[B2GP-PLYP-D3(BJ)//ωB97X-D3(BJ)] Mg(NiPr₂)⁻ formation by electron attachment to gas-phase MgH(NiPr₂) with loss of a neutral hydrogen atom (remark: not checked against measurements): thermochemical threshold energy at 0 K = 2.01 eV
[r2SCAN+rVV10//rev-vdW-DF2] the reaction WOF4* → WOF3* + F* on Si-terminated tetragonal WSi2(112) precovered with 6.4 Cl per nm², 1.24 nm² cell (remark: the same calculation in rev-vdW-DF2 missed its lab check on clean surfaces' barriers; the layer has a lower arrangement that the search missed; the surface itself rearranges; may include a further rebuilding of the surface; it binds differently on the clean surface; the clean surface's value is doubtful): energy of the transition state less that on the clean surface, both relative to the gas = 1.01 eV
[LC-ωPBE-D3(BJ)/SMD//B3LYP-D4 with no outer waters] complexation of aqueous Ru(OH)₄(H₂O)₂ by C₄H₆O₆ to form Ru(C₄H₃O₆)(OH)(H₂O)₂ plus 3 H₂O, ligand, in any protonation state: L-tartrate (remark: not checked against measurements, and ωB97M-V/SMD's mean absolute error on binding constants is 9.3 log units): log10 of the equilibrium constant at 25 °C = 14.3
[r2SCAN-D4//rev-vdW-DF2] sublimation of Pt₂(CO)₂Cl₄, molecular crystal in the P42/m structure, primitive cell of 2 formula units (remark: the same calculation in rev-vdW-DF2 missed its lab check on differences between like compounds): static sublimation energy (no vibrations) = 79.7 kJ/mol, sublimation enthalpy at 298 K = 74.9 kJ/mol, D4 dispersion part of the static sublimation energy = 59.1 kJ/mol
[transition-state theory on rev-vdW-DF2//r2SCAN+rVV10] α-cristobalite SiO2(101) with 4.9 single silanols per nm², reaction O-H* + GaCl3 → O-GaCl2* + HCl (first ligand exchange), 1.63 nm² cell (remark: r2SCAN+rVV10 missed its lab check on barriers): log10 of the rate of crossing the barrier in s⁻¹ (from the gas at 1 Torr, per free site, 300 °C) = 3.9, log10 of the rate of crossing the barrier in s⁻¹ (from the gas at 1 Torr, per free site, 400 °C) = 3.4, log10 of the rate constant of crossing the barrier in s⁻¹ (from the adsorbed state, 100 °C) = 3.4, log10 of the rate constant of crossing the barrier in s⁻¹ (from the adsorbed state, 200 °C) = 5.3, log10 of the rate constant of crossing the barrier in s⁻¹ (from the adsorbed state, 300 °C) = 6.5, log10 of the rate constant of crossing the barrier in s⁻¹ (from the adsorbed state, 400 °C) = 7.4
[HSE06 on r2SCAN geometries] In-Ga-Zn oxide (amorphous, 1:4:1 metal atomic ratio), Ga atom (bonded to 4 O at 1.81 to 1.85 Å), quenched sample no. 3, free of defects (remark: such values missed their lab check; a learned potential made the glass; the sign means little, as η is near 1): quadrupole coupling C_Q of ⁷¹Ga = -8.6 MHz
[HSE06 on r2SCAN geometries] In-Ga-O in the amorphous phase (In:Ga at. ratio 2:1), O atom (bonded to 2 In and 2 Ga; 2.88 Å from the defect) at an O vacancy holding one H (charge +1; as H on metal; the missing O was bonded to 2 In and 2 Ga; nearest metals In at 1.9 Å, Ga at 2.0 Å, In at 2.1 Å, Ga at 2.9 Å and Ga at 3.6 Å) (remark: such values missed their lab check; a learned potential made the glass; includes a lasting rearrangement of the glass; the sign means little, as η is near 1): quadrupole coupling C_Q of ¹⁷O = 1.57 MHz
[DFT (r2SCAN)] CdS:Cl (wurtzite, P6₃mc) with Cl replacing 2.78% of the S atoms (5.5×10²⁰ cm⁻³), periodic dopants (q = 0), undoped r2SCAN+rVV10 cell (remark: the same calculation in HSE06 missed its lab check): change from spin-orbit coupling in the optical effective mass (undoped host with as many electrons in rigid bands) = 0.0 %
[r2SCAN with HSE06 band edges] hexagonal La2O3 (space group P-3m1), interstitial Mn (remark: a lower state may be missing; such peaks were too low in GaN): emission peak if radiative (electron capture at charge +3) = 1.40 eV
[binary-encounter-Bethe (BEB) theory on G0W0 levels//ωB97X-D3(BJ)] gaseous ReOCl3, name: trichlorooxorhenium (remark: not checked against measurements): total electron-impact ionization cross section at 10 eV = 0.0913 Å², total electron-impact ionization cross section at 12 eV = 0.355 Å², total electron-impact ionization cross section at 15 eV = 1.96 Å², total electron-impact ionization cross section at 20 eV = 5.90 Å², total electron-impact ionization cross section at 30 eV = 11.1 Å², total electron-impact ionization cross section at 50 eV = 15.3 Å²
[r2SCAN-D4//ωB97X-D3(BJ)] the gas-phase abstraction Al(CH3CH(CH3)O)(CH3)2 + CF3 → Al(CH3CH(CH2)O)(CH3)2 + CHF3: reaction enthalpy at 298 K = -12.0 kJ/mol
[HSE06 on r2SCAN geometries] In-Zn-O in the amorphous phase (In:Zn at. ratio 1:3), O atom (bonded to 1 In and 3 Zn at 1.90 to 2.16 Å), quenched sample no. 7, free of defects (remark: such values missed their lab check; a learned potential made the glass): quadrupole coupling C_Q of ¹⁷O = 3.69 MHz
[HSE06 on r2SCAN geometries] an extra Ag atom in amorphous AlN, charge +1, Fermi level at mid-gap, mean over cells' lowest sites (remark: not checked against measurements; a learned potential made the glass; the glass settled further in some cells): solution energy (against a free Ag atom) = -0.61 eV
[G0W0@ωB97X-D3(BJ)//ωB97X-D3(BJ)] gaseous SeCl(NHtBu), name: (tert-butylamido)chloroselenium: binding energy of occupied level 7 (counted from the highest, with levels of like energy grouped) = 13.4 eV, binding energy of occupied level 8 (counted from the highest, with levels of like energy grouped) = 13.5 eV, binding energy of occupied level 9 (counted from the highest, with levels of like energy grouped) = 13.9 eV, binding energy of occupied level 10 (counted from the highest, with levels of like energy grouped) = 14.3 eV, binding energy of occupied level 11 (counted from the highest, with levels of like energy grouped) = 14.9 eV, binding energy of occupied level 12 (counted from the highest, with levels of like energy grouped) = 15.8 eV
[r2SCAN+rVV10] clean C54-TiSi₂(001) slab, surface Si atom (bonded to 4 Ti and Si, and to Ti of the adsorbate; 0.1 Å above the adsorbate-free surface's top heavy atom) beside reacted TiCp(NMe2)3 (split into C6H18N3Ti (on Si and Ti) and C5H5 (on Ti)), adsorption density 0.64 nm⁻² (remark: the thin slab distorts; the surface is metastable, as it has a lower form; other products may be lower): shortest bond length Si-Ti = 2.60 Å, longest bond length Si-Ti = 2.99 Å, bond length Si-Si = 2.60 Å, bond length Si-Ti (to the adsorbate) = 2.52 Å
[r2SCAN on HSE06 geometries] monoclinic hafnia, Ca_Hf–Ta_Hf center, charge 0, spin 1/2, about C1 symmetry, nucleus: Hf with 7 O at 2.02 to 2.36 Å, 2.04 Å from the atom with the most spin (remark: this charge is never the stable one): net spin on the atom (in its Voronoi cell) = -0.014 electrons
[harmonic transition-state theory on optB88-vdW//rev-vdW-DF2] surface reaction SiH₃CH₃(ad) → SiH₂CH₃(ad) + H(ad) on the Si termination of tetragonal MoSi₂(112) in the presence of preadsorbed Si (16.9 atoms per nm²), surface cell area 1.24 nm² (remark: the same calculation in rev-vdW-DF2 missed its lab check on clean surfaces' barriers; the layer has a lower arrangement that the search missed; the surface itself rearranges; counts from the reactant's rearranged layer): log10 of the reaction probability per collision from the gas (300 °C) = -2.1
[DFT (r2SCAN)] Ir (space group Fm-3m), cleavage through a sheet of interstitial N in the (111) plane, 3.91 N per nm² or 1 per 4 primitive cells of the plane, neutral cell, cut between atomic planes 2.22 Å apart (remark: not checked against measurements): change in the relaxed work of separation per N atom (its segregation energy from the crystal to the new surface, negative if it embrittles) = -2.98 eV, relative change in the relaxed work of separation (from the pure crystal's) = -37.1 %, relaxed work of separation (both faces together) = 3.17 J/m²
[PBEsol (partly with r2SCAN force constants) + T-matrix and Boltzmann transport] zinc-blende ZnSe (space group F4̄3m), H_Se, q = +1, H relaxed off-site, no electron–phonon scattering, defect density 1e20 cm⁻³ (remark: the same calculation in r2SCAN missed its lab check on dopants that give free carriers; the defect's scattering is probably a little low): lattice thermal conductivity at 200 K = 12.4 W/(m K), lattice thermal conductivity at 400 K = 7.39 W/(m K), lattice thermal conductivity at 600 K = 5.23 W/(m K)
[DFT (PBEsol)] InAs (space group F-43m), in shear on (111) along [11-2], other stresses relaxed: true shear stress (at 21% shear strain) = 2.81 GPa, true shear stress (at 24.5% shear strain) = 3.00 GPa, true shear stress (at 28% shear strain) = 3.12 GPa, true shear stress (at 31.5% shear strain) = 3.14 GPa, true shear stress (at 35% shear strain) = 3.06 GPa
[r2SCAN+rVV10] SiHMe3 adsorbed on bare rutile TiO2(110), associative (non-dissociative) adsorption at 0.87 nm⁻² (remark: not checked against measurements; depends on the slab's thickness; at best metastable, as a reacted form is lower in r2SCAN+rVV10): adsorption energy (negative if bound) = -0.94 eV
[HSE06-D3(BJ)//r2SCAN+rVV10 with a CCSD(T) cluster correction] (0001)-oriented β-Si₃N₄ covered by NH₂ and NH species at respective areal densities of 6.0 and 6.0 per nm², etch step (*N)2(*NH)Si(OCH3) + HF(g) + H2O(g) → (*N)2SiF(OCH3)···*NH2 + H2O(g) (HF adding across the Si-N back bond (to *NH), with H2O as the proton's relay), 1.50 nm² surface cell (remark: not checked against measurements): co-adsorption energy of both molecules before reaction (negative if bound) = -1.29 eV
[harmonic transition-state theory on rev-vdW-DF2] reaction NiCp(NO)* + H* → Ni(NO)* + CpH* on Al/Ni-terminated NiAl(110) precovered with 10.7 H per nm², surface cell area 0.94 nm² (remark: this method missed its lab check on clean surfaces' barriers; the layer rearranges into a higher form than its reference, and a lower one may exist; the path's real top is probably higher; the barrier may be too low, as DFT didn't follow the whole path; a lower path may have been missed; only an estimate, as no saddle converged; may be too fast, as any rise to the separated fragments isn't counted): log10 of the forward rate constant in s⁻¹ (200 °C, per site at unit coverages) = -8.0, log10 of the forward rate constant in s⁻¹ (300 °C, per site at unit coverages) = -3.9, log10 of the forward rate constant in s⁻¹ (400 °C, per site at unit coverages) = -1.0
[r2SCAN+rVV10] a 3-atom Sn cluster on bare TiC(100), unreacted with the surface (remark: this method missed its lab check): energy of the heaped or upright form less the flat-lying form = 2.06 eV
[r2SCAN-D4/SMD//B3LYP-D4] oxidation of the Ge–Ge bond in the Ge model cluster GeH₂(GeH₃)-GeH₃ by aqueous Br₂, oxidation by a one-step mechanism, 1 mol dm⁻³ etchant, 3 explicit water molecules added (remark: this method missed its lab check; the change with temperature is unreliable; ωB97M-V's barriers for Ge and SiGe are far above those from measured etch rates): log10 of the Eyring rate per bond in s⁻¹ (80 °C, 1 mol/L of etchant) = 2.3
[r2SCAN+rVV10 with HSE06 band edges] GaAlSb₂ (space group P4̄m2), Re_Ga, ordered alloy: zero phonon line (electron capture at charge +1) = 0.86 eV, relaxation energy (electron capture at charge +1) = 0.06 eV, emission width at 300 K (electron capture at charge +1) = 0.13 eV
[RPBE//rev-vdW-DF2] Co(acac)2 adsorbed on Co/Si-terminated CoSi(100) precovered with 3.8 I per nm², 1.56 nm² cell, acac: acetylacetonate (remark: the same calculation in rev-vdW-DF2 missed its lab check on clean surfaces; a pose with a barely broken bond is lower; an adsorbed state may be short-lived; the search may have missed a lower arrangement of the layer): adsorption energy (negative if bound) = 0.82 eV, change in adsorption energy from the clean surface (positive if weaker) = 1.04 eV
[LAK on r2SCAN geometries] In-Zn-O in the amorphous phase (In:Zn at. ratio 1:5), O atom (bonded to 4 Zn; 3.07 Å from the defect) at interstitial H (charge -1; as a hydroxyl; nearest metals Zn at 2.4 Å, Zn at 2.4 Å, Zn at 2.4 Å, Zn at 2.6 Å and Zn at 2.7 Å) (remark: such values missed their lab check; a learned potential made the glass; metals trap two of the electrons, and in HSE06 such forms are almost never as stable as charge +1; includes a lasting rearrangement of the glass): quadrupole coupling C_Q of ¹⁷O = 1.28 MHz
[ωB97M-V/SMD//B3LYP-D4] the intermediate in the aqueous cleavage of the Al-Sb bond of Al(OH)2(H2O)-SbH2 (a cluster model of AlSb) by acid hydrolysis with H3O⁺, 3 further explicit waters, etchant at 1 mol/L, hydrolysis; at this point: with the bond broken and no new group other than water on the metal: intrinsic atomic orbital charge on the leaving Sb = -0.45 e
[DFT (r2SCAN)] GaAs (gallium(III) arsenide) (space group F4̄3m), Ni_Ga at the Ga core of the 90° Shockley partial dislocation, Burgers vector 1/6⟨112⟩, line along ⟨110⟩, glide plane (111), core structure: glide set, with the double-period reconstruction, one defect per 16.0 Å of line (remark: this method missed its lab check in Si): binding energy to the dislocation (positive if they attract, Fermi level at mid-gap, charge 0 at the core and -1 in the bulk) = 0.58 eV, binding energy to the dislocation (positive if they attract, charge 0) = 0.76 eV
[DFT-LDA] monoclinic (P21/c) HfO2 with Tm on 6.25% of the cation sites and compensating vacancies on 1.56% of the O sites, stress-free, one quasi-random Hf30Tm2O63 cell (remark: not checked against measurements): mean optical permittivity = 4.92
[HSE06 ΔSCF on r2SCAN+rVV10 geometries] hydroxylated monoclinic ZrO2(-111), with 4.5 bridging OH per nm², F atom (bonded to C, and to Zr of the surface) of intact adsorbed CHF3, coverage 0.75 per nm² (remark: its lab check passed, but had no case like this): core-level F 1s binding energy (from the vacuum level of the adsorbate-free surface, calibrated to one measured line) = 693.30 eV